{"formula": "monoclinic Pd2AuCu2", "sg": "No. 12", "case": "(001) facet, film 12.9 angstroms in thickness", "xc": "DFT-r2SCAN", "E_vac − EF [eV]": 4.57}
{"formula": "stannite-type copper cobalt tin selenide", "case": "Bi substitutional on Sn, site fraction 1/4", "xc": "DFT-HSE06", "remark": "doubtful: the moment doesn't fit the electron count, so bands are partly filled on this k-mesh", "calculated highest occupied to lowest unoccupied eigenvalue gap [eV]": 0.000, "cell spin magnetic moment [Bohr magnetons]": 0.500, "maximum site-projected spin moment [Bohr magnetons]": 2.500}
{"formula": "beta-quartz germania", "xc": "revTPSS", "remark": "doubtful", "hole effective mass (harmonic mean over directions) [m_e]": 3.533}
{"formula": "W3MoSe3Te5", "sg": "Cm", "case": "Bi substituting for Se (site 3 of 3), 1 in 6", "xc": "TASK", "remark": "doubtful: the moment doesn't fit the electron count, so bands are partly filled on this k-mesh", "cell spin magnetic moment [Bohr magnetons]": 0.855, "maximum site-projected spin moment [Bohr magnetons]": 0.286}
{"formula": "BaSr3Pd", "sg": "Pm-3m", "case": "Ag substituting for Pd, 12.5% Ag", "xc": "HISS", "average DOS within approximately ±0.4 eV of the Fermi level [states/eV per atom]": 0.725}
{"formula": "tetragonal SnTiO3", "xc": "DFT-r2SCAN", "single-crystal elastic constant C44 [GPa]": 24.98, "polycrystalline Poisson's ratio ν (Hill average)": 0.283, "speed of sound (longitudinal, polycrystalline) [km/s]": 4.892, "polycrystalline transverse sound velocity [km/s]": 2.690, "ΘD (elastic) [K]": 377.6}
{"formula": "tetragonal LaVO4", "sg": "I41/amd", "case": "K substituting for La, 1 in 6", "xc": "r²SCAN0", "remark": "doubtful", "cell spin magnetic moment [Bohr magnetons]": 2, "maximum site-projected spin moment [Bohr magnetons]": 0.524}
{"formula": "orthorhombic W3CoB3", "sg": "No. 63", "case": "neutral vacant B site (9-fold site), vs. pure elements, 42 atoms/cell", "xc": "PET-OMat-S (machine-learned potential)", "formation enthalpy [eV]": 1.34}